DFT results

According to MS1, thortveitite-type Sc2Ge2O7 (space group C2/m) (+1.5% biaxial strain in the (100) plane, other dimensions held) has an energy difference ΔE with respect to the unstrained lattice of 4.542 meV atom⁻¹ and a mean biaxial stress (tension positive) of 4.985 GPa.
According to GGA-PBEsol, Pb3SnSeTe3 (space group P4/mmm) (+2% biaxial strain in the (001) plane) has an energy difference ΔE with respect to the unstrained lattice of 10.15 meV atom⁻¹ and a mean biaxial stress (tension positive) of 2.425 GPa.
According to PET-OMat-S (machine-learned potential), InAl3Sb4 (space group P3m1) ((11-20) plane strained biaxially by +3%) has an energy difference ΔE with respect to the unstrained lattice of 15.62 meV atom⁻¹ and a mean biaxial stress (tension positive) of 2.570 GPa.
At the MACE-MPA-0 (machine-learned potential) level, RbLiBr2 (space group Immm) (-1.5% uniaxial strain parallel to [100]) shows an energy difference ΔE with respect to the unstrained lattice of 0.538 meV atom⁻¹ and a stress along the uniaxial loading direction (positive for tension) of -0.345 GPa.
According to CHGNet 0.3.0 (machine-learned potential), Ti3Co2Ir3 (space group P-62m) (-1.2% uniaxial strain parallel to [0001]) has an energy difference ΔE with respect to the unstrained lattice of 0.450 meV atom⁻¹ and a stress along the uniaxial loading direction (positive for tension) of -0.806 GPa.
At the PET-MAD-S 1.6 (machine-learned potential) level, AgInTe2 (space group I-42d) (+0.75% uniaxial strain along [110]) shows an energy difference ΔE with respect to the unstrained lattice of 0.237 meV atom⁻¹ and a stress along the uniaxial loading direction (positive for tension) of 0.300 GPa.
At the MACE-MPA-0 (machine-learned potential) level, Rh2O3(II)-type indium oxide ((001) plane strained biaxially by +3%) shows an energy difference ΔE with respect to the unstrained lattice of 18.09 meV atom⁻¹ and a mean biaxial stress (tension positive) of 7.268 GPa.
At the GGA-PBEsol level, GaBiO4 (space group Cmmm) (sheared by +6.75% between the [100] and [001] axes) shows an energy difference ΔE with respect to the unstrained lattice of 9.798 meV atom⁻¹ and a shear stress σs of 3.927 GPa.
According to TM, BeGeN2 (space group I-42d) (+2.4% biaxial strain in (001), no Poisson relaxation) has an energy difference ΔE with respect to the unstrained lattice of 13.13 meV atom⁻¹ and a mean biaxial stress (tension positive) of 9.643 GPa.
At the PET-OMAD-S+D3(BJ) (machine-learned potential) level, Mg2SSe (space group I-42d) ((001) plane strained biaxially by -1%) shows an energy difference ΔE with respect to the unstrained lattice of 0.554 meV atom⁻¹ and a mean biaxial stress (tension positive) of -0.382 GPa.
According to HSE, copper(II) sulfide (space group P6_3mc) ((0001) plane strained biaxially by -2.4%) (remark: doubtful) has an energy difference ΔE with respect to the unstrained lattice of 4.380 meV atom⁻¹.
According to r²SCAN, Mg2CdZnO4 (space group R3m) (+3% uniaxial strain along [0001], other dimensions held) has an energy difference ΔE with respect to the unstrained lattice of 8.886 meV atom⁻¹ and a stress along the uniaxial loading direction (positive for tension) of 9.346 GPa.
According to GGA-PBEsol, CsKBrI (space group R3m) (+2% uniaxial strain along [0001], other dimensions held) has an energy difference ΔE with respect to the unstrained lattice of 0.967 meV atom⁻¹ and a stress along the uniaxial loading direction (positive for tension) of 0.345 GPa.
According to r²SCAN, CaO2 (space group C2/c) (-3% biaxial strain in the (001) plane) has an energy difference ΔE with respect to the unstrained lattice of 15.91 meV atom⁻¹ and a mean biaxial stress (tension positive) of -6.718 GPa.
At the r²SCAN level, MgCd3S4 (space group R3m) (-3% biaxial strain in the (10-10) plane) shows an energy difference ΔE with respect to the unstrained lattice of 11.37 meV atom⁻¹ and a mean biaxial stress (tension positive) of -2.438 GPa.
According to LDA, Li7TaO6 (space group R3) ((0001) plane strained biaxially by -2.4%) has an energy difference ΔE with respect to the unstrained lattice of 6.462 meV atom⁻¹ and a mean biaxial stress (tension positive) of -5.007 GPa.